Calculated properties

triclinic scandium nickel antimonide Sc4NiSb4 (space group P-1)
functional: DFT-r2SCAN
density: 5.71 g/cm³
energy above competing phases: 50 meV/atom
cohesive energy: 4.46 eV/atom
states at Fermi level: 0.20 per eV per atom

tetragonal tantalum tungsten osmium boride Ta4WOsB4 (space group P4/mnc)
functional: DFT-PBE
density: 15.63 g/cm³
energy above competing phases: 24 meV/atom
cohesive energy: 8.08 eV/atom
states at Fermi level: 0.44 per eV per atom

hexagonal Ba5CdPb3 intermetallic (space group P63/mcm)
functional: DFT-r2SCAN
density: 6.32 g/cm³
energy above competing phases: 98 meV/atom
cohesive energy: 2.79 eV/atom
states at Fermi level: 1.12 per eV per atom

cubic zirconium iron hydride ZrFeH6 (space group F-43m)
functional: DFT-r2SCAN
density: 4.26 g/cm³
cohesive energy: 3.34 eV/atom

CaNi5Si3 (space group Cmcm)
functional: DFT-r2SCAN
density: 5.67 g/cm³
energy above competing phases: -30 meV/atom
cohesive energy: 4.97 eV/atom
states at Fermi level: 0.43 per eV per atom

orthorhombic lithium barium vanadium sulfide LiBaVS4 (space group I222)
functional: DFT-PBE
density: 2.95 g/cm³
cohesive energy: 4.36 eV/atom

monoclinic potassium aluminum hydride K3AlH6 (space group P21/c)
functional: DFT-r2SCAN
density: 1.65 g/cm³
energy above competing phases: 11 meV/atom
cohesive energy: 2.32 eV/atom

monoclinic cesium cobalt aluminum fluoride CsCoAlF6 (space group C2/m)
functional: r2SCAN+U
density: 4.22 g/cm³
energy above competing phases: -33 meV/atom

NaAgLuF5 (space group C2221)
functional: DFT-r2SCAN
density: 5.91 g/cm³
cohesive energy: 4.79 eV/atom

monoclinic lithium manganese fluoride LiMnF4 (space group P21/c)
functional: DFT-PBE
density: 3.31 g/cm³
energy above competing phases: -6 meV/atom
cohesive energy: 4.32 eV/atom

N2S3Cl2 (space group P21)
functional: r2SCAN+D4
density: 2.14 g/cm³
energy above competing phases: 330 meV/atom

orthorhombic scandium titanium rhodium germanide ScTiRh2Ge2 (space group Pnma)
functional: DFT-r2SCAN
density: 7.74 g/cm³
energy above competing phases: 38 meV/atom
cohesive energy: 5.46 eV/atom
states at Fermi level: 0.42 per eV per atom

tetragonal rubidium palladium chloride Rb2PdCl4 (space group P4/mmm)
functional: DFT-PBE
density: 2.88 g/cm³
energy above competing phases: -54 meV/atom
cohesive energy: 3.00 eV/atom

rhombohedral strontium zirconium oxide SrZrO3 (space group R-3)
functional: DFT-r2SCAN
density: 5.03 g/cm³
cohesive energy: 6.72 eV/atom
expt.: SrZrO3 (Pnma): density = 5.48 g/cm³

tetragonal strontium antimonide Sr2Sb3 (space group I4/mmm)
functional: DFT-r2SCAN
density: 5.30 g/cm³
energy above competing phases: 109 meV/atom
cohesive energy: 3.10 eV/atom
states at Fermi level: 0.47 per eV per atom

tetragonal cesium titanium selenide Cs4TiSe4 (space group P42/nmc)
functional: DFT-PBE
density: 3.84 g/cm³
energy above competing phases: -65 meV/atom
cohesive energy: 3.36 eV/atom

tetragonal LuSbTe (space group P4/nmm), no spin
functional: DFT-r2SCAN
density: 8.65 g/cm³
cohesive energy: 4.15 eV/atom
states at Fermi level: 0.16 per eV per atom

tetragonal uranium arsenide UAs2 (space group P4/nmm)
functional: DFT-PBE
density: 10.13 g/cm³
energy above competing phases: -53 meV/atom
cohesive energy: 4.73 eV/atom
states at Fermi level: 1.71 per eV per atom

monoclinic cesium silver iron fluoride CsAgFeF6 (space group C2/c)
functional: r2SCAN+U
density: 4.42 g/cm³
energy above competing phases: 2 meV/atom

Na4Ni3ScO8 (space group C2/m)
functional: DFT-r2SCAN
density: 4.49 g/cm³
energy above competing phases: 45 meV/atom
cohesive energy: 4.60 eV/atom
states at Fermi level: 0.06 per eV per atom

tetragonal PdPoF4 (space group I4/mcm), no spin
functional: r2SCAN+rVV10
density: 7.16 g/cm³
cohesive energy: 3.22 eV/atom
states at Fermi level: 0.887 per eV per atom

triclinic dysprosium gallium germanide Dy2Ga7Ge5 (space group P1)
functional: DFT-r2SCAN
density: 6.23 g/cm³
energy above competing phases: 51 meV/atom
states at Fermi level: 0.27 per eV per atom

monoclinic barium zinc sulfide BaZnS2 (space group C2/c)
functional: DFT-r2SCAN
density: 4.41 g/cm³
energy above competing phases: 98 meV/atom
cohesive energy: 3.97 eV/atom

rock salt TlI
functional: r2SCAN+rVV10
density: 6.55 g/cm³
energy above competing phases: 20 meV/atom
cohesive energy: 2.61 eV/atom
expt.: TlI (Cmcm): cohesive energy = 425 kJ/mol (heats of formation); TlI (phase not stated): density = 7.3 g/cm³ (one of two forms listed, form not named)